SiH3 adlayer on the Si-terminated NbSi2(10-12) surface, 1.53 nm² cell / r2SCAN+rVV10//rev-vdW-DF2 (remark: not checked against measurements; at best metastable in rev-vdW-DF2; lies above a mixture of thinner and denser layers in rev-vdW-DF2) / ΔE_f per adsorbate at 9.1 nm^-2 vs. SiH4(g) and H2(g), mean: -0.20 eV
the aqueous cleavage of the Si-C bond of Si(OH)2F-CH3 (a cluster model of a low-k organosilicate) by acid hydrolysis with H3O⁺, 3 further explicit waters, etchant at 1 mol/L, an alternative to the lowest path found, direct path with no adduct / DLPNO-CCSD(T)/CBS//B3LYP-D4 plus ωB97M-V/SMD solvation (remark: this method missed its lab check; probably too high, as the hydronium must stay beside the bond) / free energy of activation ΔG_act (25 °C, max. rise from reactants or any prior minimum): 204.7 kJ mol⁻¹
the transition state of the gas-phase reaction HfCpCl3 + SiH3NHSiH3 → Hf(N(SiH3)2)CpCl2 + HCl, singlet path; second reactant: a molecular model of an imide bridge; surface modeled: silicon nitride / ωB97X-D3(BJ) / interatomic distance R(Hf-Cl) of the cleaving bond: 3.15 angstrom / Mayer bond order (MBO) of the Hf–Cl bond being broken: 0.30 / interatomic distance R(H-N) of the cleaving bond: 1.60 angstrom / Mayer bond order (MBO) of the H–N bond being broken: 0.14 / bond-forming Hf···N distance: 2.13 angstrom / forming-bond Hf-N Mayer BO: 0.75
isolated neutral B–Zr atom pair, lowest electronic state found, classical scattering by the repulsive part of the potential, B striking Zr at rest, by laboratory energy / scalar-relativistic r2SCAN (remark: not checked against measurements) / −(1/N)(dE/dx)_n at E = 112 eV: 50.6 eV Å² / −(1/N)(dE/dx)_n at E = 336 eV: 85.4 eV Å² / −(1/N)(dE/dx)_n at E = 1118 eV: 127 eV Å² / −(1/N)(dE/dx)_n at E = 3355 eV: 160 eV Å²
polar o-ZrO2 with 9.38% of the cations replaced by Ba and 4.69% of the O sites left vacant as compensation, stress-free, one quasi-random Zr29Ba3O61 cell, single domain, axis 1 the long one and 3 along the polarization as counted from fluorite / LDA (remark: not checked against measurements; the polar phase is strongly distorted) / elastic stiffness constant C11: 284 GPa / elastic stiffness constant C22: 313 GPa / elastic stiffness constant C33: 333 GPa / elastic stiffness constant C23: 114 GPa / elastic stiffness constant C13: 111 GPa / elastic stiffness constant C12: 117 GPa
an O vacancy holding one H in amorphous InGaZnO4 of low density (4.75 g/cm³), charge -1, with H bonded to Zn at 1.55 Å, and 2.53 Å from the nearest O / r2SCAN (remark: a learned potential made the glass; this method's wavenumbers just missed their lab check) / largest harmonic wavenumber of the hydrogen vibrations: 1824 cm⁻¹ / Bader atomic charge of H: -0.39 e
aluminum nitride (AlN), N–N complex (N_i–N_i), charge 0 / r2SCAN (remark: such values missed their lab check, which had only other elements) / Al 2p initial-state CLS (binding-energy scale, perfect-crystal reference) of one atom at a distance of 4.1 Å from the defect centre: -0.45 eV
H abstraction from adsorbed SiH2OC(CH3)(CHC(CH3)(O)), giving SiHOC(CH3)(CHC(CH3)(O))* + H*, on Si-terminated CoSi2(111) / harmonic transition-state theory on optB88-vdW//rev-vdW-DF2 (remark: the same calculation in rev-vdW-DF2 missed its lab check on barriers; no saddle, as the path falls straight to the products) / log10 of the forward rate constant in s⁻¹ at 200 °C: 13.0 / log10 of the forward rate constant in s⁻¹ at 300 °C: 13.1 / log10 of the forward rate constant in s⁻¹ at 400 °C: 13.1 / log10 of the reverse rate constant in s⁻¹ at 300 °C, per site at unit coverages: 10.1
gas-phase dissociative electron attachment e⁻ + AsMe2(NCO) → AsMe(NCO) + CH3⁻ / r2SCAN-D4//ωB97X-D3(BJ) (remark: not checked against measurements) / reaction threshold energy from thermochemistry at 0 K: 2.60 eV
fourth transition state in the aqueous cleavage of the Si-N bond of Si(NHSiH3)(NH2)2-NHSiH3 (a cluster model of silicon nitride) by HF2⁻, 3 further explicit waters, etchant at 1 mol/L, associative path; at this point: Si-N breaks / B3LYP-D4/C-PCM / distance between the central Si and the leaving N: 2.808 angstrom / imaginary frequency (absolute value): 47 cm⁻¹
Ge–Ge bond scission in the Ge model cluster Ge(GeH3)F2–GeH3 by F⁻(aq), 3 further explicit waters, etchant at 1 mol/L, associative path / r2SCAN-D4/SMD//B3LYP-D4 (remark: this method missed its lab check; B3LYP-D4 and ωB97M-V disagree, so the saddle may be misplaced; ωB97M-V's barriers for Ge and SiGe are far above those from measured etch rates) / free energy of activation ΔG_act (25 °C, max. rise from reactants or any prior minimum): 117.2 kJ mol⁻¹ / log10 of the Eyring rate constant per bond (s⁻¹) at 25 °C and 1 M etchant: -7.7
ligand-exchange intermediate for In(CH3)3(g) + BH3(g) → InH(CH3)2(g) + BH2CH3(g), singlet, with both the old and the new bonds / ωB97X-D3(BJ) / indium–carbon distance for the bond that the reaction cleaves: 2.53 angstrom / Mayer bond index of the In-C bond that the reaction cleaves: 0.24 / boron–hydrogen distance for the bond that the reaction cleaves: 1.31 angstrom / Mayer bond index of the B-H bond that the reaction cleaves: 0.59 / In–H separation for the bond created by the reaction: 1.91 angstrom / MBO of the In–H bond that forms in the reaction: 0.36
dried a-SiO2 substrate with strained Si exposed at the surface and free OH at 1.4 groups/nm², reaction MoCl5 → MoCl4* + Cl* at a full inhibitor layer of aniline (bound by aniline → C6H6N* + H*; 1.4 per nm²), less one molecule per cell,, 1.45 nm² cell, gas at 10 Pa / transition-state theory on rev-vdW-DF2//r2SCAN+rVV10 (remark: not checked against measurements; one patch of a glass that a learned potential made; the slab has a lower form; with estimated vibrations) / log10 of the site-normalised forward rate (s⁻¹) at 400 °C, reverse step neglected: 4.1
Pb segregated at the Σ5 (210)[001] symmetric tilt grain boundary in fcc Cu, substituting for Cu 2.6 Å from the boundary plane, one solute atom per 0.86 nm² / r2SCAN (remark: this method missed its lab check) / ΔE_seg (bulk Cu substitutional reference, negative = exothermic segregation): -0.23 eV
H_i defect in amorphous In-Ga-Zn oxide, cation ratio In:Ga:Zn = 3:1:1, charge +1, as a hydroxyl whose O is bonded to In at 2.14 Å, In at 2.25 Å, In at 2.40 Å, with the next O 1.78 Å from H / r2SCAN (remark: a learned potential made the glass; this method's wavenumbers just missed their lab check) / harmonic vibrational frequency of the O-H stretch: 3243 cm⁻¹ / O-H bond length: 0.990 angstrom / Bader atomic charge of H: 0.62 e
w-GaN:Lu with Lu at 16.7% of cation sites, (0001) film at -3% biaxial strain, one quasi-random Ga40Lu8N48 cell, single domain / r2SCAN+rVV10 / e33 (clamped-ion): -0.99 C/m² / e33 (internal-strain contribution): 1.59 C/m² / clamped-ion C33: 444 GPa